DFT results

With rev-vdW-DF2, we obtain for Co(Me-amd)2 adsorbed on Co/Si-terminated CoSi(100) precovered with 20.5 Co per nm² (1.56 nm² cell, Me-amd: N,N'-dimethylacetamidinate) a minimum Co(ads)-Co(surf) bond distance of 2.32 Å, a nearest surface Co distance from adsorbate N of 1.94 Å, a length of the longest C-N bond within the adsorbed species of 1.48 Å, a maximum C-C bond length within the adsorbate of 1.51 Å and a length of the longest Co-N bond within the adsorbed species of 2.04 Å.